When ordered V₃Ge₀.₅Si₀.₅ (Pm3̄) is calculated with GGA-PBEsol, the bulk modulus is 205 GPa. When Hf3HgN (Cmcm) is calculated with r²SCAN, the bulk modulus is 164 GPa. When HfTiCu (P4/nmm) is calculated with r²SCAN, the bulk modulus is 130 GPa. We ran r²SCAN on Hf₃₆GaSn₁₈P₁₇ (P3̄m1) and found that its bulk modulus is 120 GPa. When Nb11W5 (Pm-3m) is calculated with r²SCAN, the bulk modulus is 213 GPa. When Ti₄VO₈ (P1) is calculated with r2SCAN+U+rVV10, the bulk modulus is 114 GPa. When Ta₂V₃Si (P6₃/mmc) is calculated with r²SCAN, the bulk modulus is 206 GPa. When Ta2Be3 (P-3m1) is calculated with r²SCAN, the bulk modulus is 174 GPa. When Mg₂ZnO₃ (Cmc2₁) is calculated with r²SCAN, the bulk modulus is 132 GPa. When LiMgVO₄ (Cmcm) is calculated with r²SCAN, the bulk modulus is 104 GPa. When Au₂BiSb₃ (R3̄) is calculated with r2SCAN+rVV10, the bulk modulus is 83 GPa. We ran r2SCAN+rVV10 on HfSe₂Br₂ (C2/m) and found that its bulk modulus is 25 GPa. When HfVO₄ (C2/m) is calculated with r2SCAN+U, the bulk modulus is 152 GPa. When ZrTa3N6 (P21/m) is calculated with r²SCAN, the bulk modulus is 295 GPa. We ran r²SCAN on La₃Os₂O₁₀ (C2/m) and found that its bulk modulus is 133 GPa. When Cr₃Ni₁₂Zn (P4/mmm) is calculated with GGA-PBEsol, the bulk modulus is 223 GPa. We ran r²SCAN on Fe₁₂As₅ (R32) and found that its bulk modulus is 121 GPa. When K₂₄Ag₇RhF₄₈ (P1̄) is calculated with r²SCAN, the bulk modulus is 35 GPa. We ran r²SCAN on CaPd₂Cu₃ (P6/mmm) and found that its bulk modulus is 116 GPa. We ran r2SCAN+rVV10 on SbSi3Te6 (P21/m) and found that its bulk modulus is 27 GPa. When Mn₆Fe₇ (R3̄m) is calculated with r²SCAN, the bulk modulus is 118 GPa. When MnGe₃S₈F₄₈ (C2/m) is calculated with r2SCAN+rVV10, the bulk modulus is 18 GPa. We ran r²SCAN on Ra5Rh14B10 (Fmmm) and found that its bulk modulus is 164 GPa. When Sc₁₆MnAl₄₇ (I4/mmm) is calculated with GGA-PBEsol, the bulk modulus is 91 GPa.